r²SCAN+rVV10 predicts that BeGeAsP [Cc] has a shear modulus of 65 GPa and a modulus of elasticity of 155 GPa.

DFT (r2SCAN) gives BaRh2Ga2 [I4/mmm] a shear modulus of 37 GPa and a modulus of elasticity of 91 GPa.

DFT (r2SCAN) predicts that Ni2CuB [C2/m, no. 12] has a shear modulus of 72 GPa and a modulus of elasticity of 194 GPa.

DFT (r2SCAN) gives CsNdZnTe3 [Cmcm, no. 63] a shear modulus of 9.7 GPa and a modulus of elasticity of 24.9 GPa.

DFT (r2SCAN) predicts that Hf2CuGa3 [P3m1, no. 156] has a shear modulus of 79 GPa and a modulus of elasticity of 197 GPa.

DFT (r2SCAN) predicts that TbZnSn2 [P4/nmm, no. 129] has a shear modulus of 38 GPa and a modulus of elasticity of 96 GPa.

DFT (r2SCAN) predicts that ZnTaO3 [P-1, no. 2] has a shear modulus of 48 GPa and a modulus of elasticity of 132 GPa.

r²SCAN+U predicts that LiMnP2O7 [P21] has a shear modulus of 43 GPa and a modulus of elasticity of 105 GPa.

DFT-PBEsol predicts that Ir3S8 [R-3, no. 148] has a shear modulus of 85 GPa and a modulus of elasticity of 206 GPa.

r²SCAN+U predicts that MnFe3O5 [Cmcm] has a shear modulus of 64 GPa and a modulus of elasticity of 172 GPa.

DFT (r2SCAN) gives Nd2Co2SiC [Immm, no. 71] a shear modulus of 40 GPa and a modulus of elasticity of 106 GPa.

DFT (r2SCAN) predicts that MnPd12Bi3 [Im-3m] has a shear modulus of 46 GPa and a modulus of elasticity of 126 GPa.

r²SCAN+U gives LiLa4NiO8 [Cmmm, no. 65] a shear modulus of 82 GPa and a modulus of elasticity of 207 GPa.

r²SCAN+rVV10 gives CuMg2GaTe4 [I-42m, no. 121] a shear modulus of 18 GPa and a modulus of elasticity of 47 GPa.

DFT (r2SCAN) gives apatite-type Ba10(PO4)6S a shear modulus of 30 GPa and a modulus of elasticity of 78 GPa.

DFT (r2SCAN) predicts that 1:2 ordered perovskite Ba3MgTa2O9 has a shear modulus of 91 GPa and a modulus of elasticity of 225 GPa.

DFT (r2SCAN) gives Pt3Te2 [R32, no. 155] a shear modulus of 38 GPa and a modulus of elasticity of 102 GPa.

DFT (r2SCAN) predicts that La2In3Sn3 [Pmmm, no. 47] has a shear modulus of 26 GPa and a modulus of elasticity of 68 GPa.

r²SCAN+rVV10 gives CaCu2S2 [P-3m1] a shear modulus of 38 GPa and a modulus of elasticity of 100 GPa.

r²SCAN+D4 gives BiTeI [P3m1] a shear modulus of 11 GPa and a modulus of elasticity of 27 GPa.

DFT (r2SCAN) predicts that YCu2 [Imma] has a shear modulus of 18 GPa and a modulus of elasticity of 51 GPa.

DFT (r2SCAN) gives W2GaC [P6_3/mmc, no. 194] a shear modulus of 99 GPa and a modulus of elasticity of 259 GPa.

DFT (r2SCAN) gives Sn5W8O22 [P63/m] a shear modulus of 40 GPa and a modulus of elasticity of 102 GPa.

DFT (r2SCAN) gives Y3CoO6 [R-3, no. 148] a shear modulus of 62 GPa and a modulus of elasticity of 165 GPa.